DFT results

crystal; space group; case; method; remark; result
an extra Sn atom in amorphous SiBCN with 8% H; -; charge +2, Fermi level at mid-gap, mean over cells' lowest sites; HSE06 on r²SCAN geometries; "not checked against measurements; the glass is a bond-switching model; the guest binds to a flaw of the glass in some cells; the glass settled further in some cells"; solution energy (against a free Sn atom) -1.59 eV
In-Ga-O in the amorphous phase (In:Ga at. ratio 1:2); -; "O atom (bonded to 1 In and 2 Ga; 3.61 Å from the defect) at interstitial H (charge +1; as a hydroxyl; nearest metals Ga at 2.3 Å, Ga at 2.4 Å, In at 2.8 Å, Ga at 3.0 Å and Ga at 3.0 Å)"; HSE06 on r²SCAN geometries; "such values missed their lab check; a learned potential made the glass"; quadrupole coupling C_Q of ¹⁷O 6.01 MHz
rock salt Al0.75Sc0.25N with Mg on 4.17% of the cation sites and Zr on 4.17% of the cation sites; -; stress-free, one quasi-random Al32Sc12Zr2Mg2N48 cell; HSE06 on r²SCAN+rVV10 geometries; the same calculation in r2SCAN+rVV10 missed its lab check; energy relative to the wurtzite phase 129.5 meV per formula unit
aqueous-phase scission of the aluminum–nitrogen bond in Al(OH)2(H2O)-NH2 (a molecular model for AlN) by HF; -; microsolvated by 3 extra waters, 1 mol/L etchant, metal binds the entering ligand first; LC-ωPBE-D3(BJ)/SMD//B3LYP-D4; "this method missed its lab check; includes the metal's uptake of water; the metal may hold too few waters"; "Gibbs energy of the reactant complex relative to the separated reactants (25 °C) 0.2 kJ/mol; Gibbs energy of the first transition state relative to the separated reactants (Al-F forms and H transfer, 25 °C) 27.4 kJ/mol; Gibbs energy of the intermediate relative to the separated reactants (with the bond whole and a new group other than water on the metal, 25 °C) -30.3 kJ/mol; Gibbs energy of the second transition state relative to the separated reactants (Al-N breaks, 25 °C) 5.4 kJ/mol; Gibbs energy of the product complex relative to the separated reactants (25 °C) -42.6 kJ/mol"
reaction Al(CH3CH(CH2)CH3)(dmap)* → Al(CH3CH(CH2)CH3)* + dmap* on Al/Cu-terminated η2-CuAl(001) (axes b < c < a); -; dmap: 1-dimethylamino-2-propoxide; optB88-vdW//rev-vdW-DF2; this method puts whole depositions too far uphill; reaction energy (each species adsorbed separately) 0.44 eV
ZrB2; P6/mmm; F bound to the Zr vacancy; r²SCAN+rVV10 on rescaled r²SCAN geometries; not checked against measurements; "log10 of the vacancies per host atom needed to trap half of the F (100 °C) -43.6; log10 of the vacancies per host atom needed to trap half of the F (400 °C) -24.8; log10 of the vacancies per host atom needed to trap half of the F (800 °C) -16.2"
(101) surface of α-cristobalite SiO2 with 4.9 Q³ silanols per nm²; -; "reaction O-Sn(iPr)(NMe2)2* + H2O → O-Sn(iPr)(NMe2)(OH)* + HNMe2 (co-reactant's ligand exchange; following O-H* + Sn(iPr)(NMe2)3 → O-Sn(iPr)(NMe2)2* + HNMe2; the grafted Sn is bonded to one O of the surface), 1.63 nm² supercell"; RPBE//r²SCAN+rVV10; r2SCAN+rVV10 missed its lab check on barriers; "activation barrier (from the adsorbed state) 0.28 eV; transition-state energy (relative to the separated reactants) -0.05 eV; reverse barrier (from the adsorbed products) 0.29 eV; overall barrier (largest rise from any state to a later one, desorption included) 0.28 eV"
bare zinc-blende ZnS(110); -; "surface S atom (bonded to Zn, and to Si of the adsorbate; 1.8 Å above the adsorbate-free surface's top heavy atom) beside reacted SiCl4 (split into Cl3Si (on S and Zn) and Cl (on Zn)), adsorbate coverage of 0.82 per nm²"; r²SCAN on r²SCAN+rVV10 geometries; other products may be lower; "Bader charge of S (ground state) -1.15 e; Bader charge of S (with the core hole, counting its charge) -0.66 e"
unpassivated GaSb(110) surface; -; "etch step (*Sb)2(*SbCl)GaCl → the surface without it + GaCl(g) (GaCl leaving; once the site has reacted with 1 Cl2), 1.58 nm² surface cell"; rev-vdW-DF2//r²SCAN+rVV10; "not checked against measurements; it's only for a move to another site; the saddle may be that of another motion"; "activation barrier 1.29 eV; reverse barrier (from the adsorbed products) 0.70 eV; overall barrier (largest rise from any state to a later one, desorption included) 1.41 eV"
the reaction CH3CH2I* → CH2CH2I* + H* on Ir(111) precovered with 1.9 (EtCp) per nm²; -; 1.61 nm² cell; optB88-vdW//rev-vdW-DF2; "the same calculation in rev-vdW-DF2 missed its lab check on clean surfaces' barriers; the clean surface's cell may differ in width; further bonds break past the saddle"; energy of the transition state less that on the clean surface, both relative to the gas 0.25 eV
splitting of adsorbed SiH3Cl into adsorbed SiH2Cl and one hydrogen adatom on Si-terminated NbSi2(10-12) with silicon predeposited at an areal density of 13.7 atoms/nm²; -; surface cell area 1.53 nm²; optB88-vdW//rev-vdW-DF2; "the same calculation in rev-vdW-DF2 missed its lab check on clean surfaces' barriers; the surface itself rearranges; the layer has a lower arrangement that the search missed"; reverse activation barrier from the separately adsorbed products 1.62 eV
monoclinic HfO2; P21/c; F_{O}–Lu_{Hf} complex, charge -1, spin 1/2, on the O site with 3 Hf at a mean 2.08 Å, about C1 symmetry, nucleus: Hf with 7 O at 2.04 to 2.26 Å, 5.65 Å from the atom with the most spin; HSE06 hybrid DFT; "hardly checked against measurements for such a metal; the orbital term is left out, and may be large; the isotropic part lacks core polarization"; "isotropic ¹⁷⁷Hf hyperfine coupling a 17.7 MHz; axial ¹⁷⁷Hf hyperfine coupling b (A∥ = a + 2b) -0.43 MHz"